Formula, Theory, Remark, Result
trigonal SrZn2P2(10-11)/hexagonal ZnO(10-10) heterojunction, r2SCAN+rVV10 with HSE06 band edges, -, valence band offset (SrZn2P2 relative to ZnO) 2.27 eV; conduction band offset (SrZn2P2 relative to ZnO) 1.19 eV
tetragonal AgAlSe2(101)/orthorhombic PbZrO3(001) heterojunction, r2SCAN+rVV10 with HSE06 band edges, -, valence band offset (AgAlSe2 relative to PbZrO3) 1.54 eV; conduction band offset (AgAlSe2 relative to PbZrO3) 0.318 eV
"trigonal Li2CeN2(10-11)/orthorhombic SrY2O4(100) heterojunction, fit 2", r2SCAN+rVV10 with HSE06 band edges, -, valence band offset (Li2CeN2 relative to SrY2O4) 1.99 eV; conduction band offset (Li2CeN2 relative to SrY2O4) -0.636 eV
"orthorhombic SiB3(100)/cubic LiAlGe(110) heterojunction, fit 2", r2SCAN+rVV10 with HSE06 band edges, -, valence band offset (SiB3 relative to LiAlGe) -1.72 eV; conduction band offset (SiB3 relative to LiAlGe) 0.144 eV
orthorhombic Si2CN4(100)/cubic BaTe(100) heterojunction, r2SCAN+rVV10 with HSE06 band edges, -, valence band offset (Si2CN4 relative to BaTe) -2.02 eV; conduction band offset (Si2CN4 relative to BaTe) 1.70 eV
Pm-3m CsBr(110) on P63/mmc MoTe2(0001), r2SCAN+rVV10 with HSE06 band edges, -, valence band offset (CsBr relative to MoTe2) -1.34 eV; conduction band offset (CsBr relative to MoTe2) 3.02 eV
cubic BeSe(110)/tetragonal BaTiO3(100) heterojunction, r2SCAN+rVV10 with HSE06 band edges, -, valence band offset (BeSe relative to BaTiO3) 1.56 eV; conduction band offset (BeSe relative to BaTiO3) 1.61 eV
cubic InP(110)/cubic BeTe(110) heterojunction, r2SCAN+rVV10 with HSE06 band edges, -, valence band offset (InP relative to BeTe) -0.114 eV; conduction band offset (InP relative to BeTe) -1.12 eV
tetragonal Cu2ZnGeTe4(001)/cubic GeTe(100) heterojunction, r2SCAN+rVV10 with HSE06 band edges, -, valence band offset (Cu2ZnGeTe4 relative to GeTe) -0.399 eV; conduction band offset (Cu2ZnGeTe4 relative to GeTe) -0.291 eV
Fm-3m NaCl(100) on P-3m1 Ba3MgNb2O9(01-11), r2SCAN+rVV10 with HSE06 band edges, -, valence band offset (NaCl relative to Ba3MgNb2O9) 0.00875 eV; conduction band offset (NaCl relative to Ba3MgNb2O9) 2.44 eV
monoclinic As2Te3(100)/hexagonal PbI2(0001) [4H polytype] heterojunction, r2SCAN+rVV10 with HSE06 band edges, -, valence band offset (As2Te3 relative to PbI2) 1.67 eV; conduction band offset (As2Te3 relative to PbI2) 0.136 eV
cubic InAs(110)/cubic AlAs(100) heterojunction, r2SCAN+rVV10 with HSE06 band edges, -, valence band offset (InAs relative to AlAs) 0.553 eV; conduction band offset (InAs relative to AlAs) -1.14 eV
"Fm-3m Ar(100) on R-3c Al2O3(11-23), fit 2", r2SCAN+rVV10 with HSE06 band edges, -, valence band offset (Ar relative to Al2O3) -4.11 eV; conduction band offset (Ar relative to Al2O3) -1.90 eV
Cmcm DyCl3(001) on Cmcm Ta3N5(023), r2SCAN+rVV10 with HSE06 band edges, 4f levels left out, valence band offset (DyCl3 relative to Ta3N5) -1.09 eV; conduction band offset (DyCl3 relative to Ta3N5) 1.46 eV
trigonal ThCu2P2(0001)/rhombohedral BaNiF6(11-20) heterojunction, r2SCAN+rVV10 with HSE06 band edges, -, valence band offset (ThCu2P2 relative to BaNiF6) 3.43 eV; conduction band offset (ThCu2P2 relative to BaNiF6) -0.207 eV
"tetragonal Bi2O2Se(101)/cubic GaSb(100) heterojunction, fit 2", r2SCAN+rVV10 with HSE06 band edges, -, valence band offset (Bi2O2Se relative to GaSb) -1.26 eV; conduction band offset (Bi2O2Se relative to GaSb) -0.924 eV